crystal  space group  method  result
Cs2Pb2Cl5Br  Amm2, No. 38  BEEF-vdW  reciprocal of the direction-averaged inverse hole effective mass 0.311 mₑ
Zr4Hf3TiGe4  I-42m, No. 121  PBEsol+DMFT  largest paramagnetic-state d-shell local moment at long times 0.369 μ_B; largest instantaneous d-shell magnetic moment 1.661 μ_B; quasiparticle mass renormalization 1.091
GaGeSbSe4  R3m, No. 160  r2SCAN+rVV10  volume 24 Å³/atom
KPtO6I  P312, No. 149  r2SCAN+D3(BJ)-ATM  lowest optical phonon frequency at Γ (imaginary shown as negative) 113.6 cm^-1; mean high-frequency relative permittivity 3.810; mean long-wavelength refractive index 1.952; Δn (n_e − n_o) -0.558